First-principles data

At the r2SCAN level, the copper silicide Cu4Si (I4/m) shows a shear elastic modulus of 59 GPa and a Young's modulus of 157 GPa.
At the DD-r²SCANH with spin-orbit coupling level, the indium gallium bromide InGaBr3 (P2_1/c) shows a difference between the lowest direct and fundamental band gaps (E_dir − E_g) in DD-r2SCANH of 0.11 eV.
According to r2SCAN, LiEuCu2P2 (P-3m1) has a ρ_calc of 6.16 g/cm³, an energy relative to competing phases of -27 meV per atom, a cohesive energy of the solid of 3.86 eV atom⁻¹ and a density of states at the Fermi level of 0.60 per eV per atom.
According to r2SCAN, intermetallic Mg5Au2Cd4 (Pbam) has a volume per atom of 20.1 A^3/atom.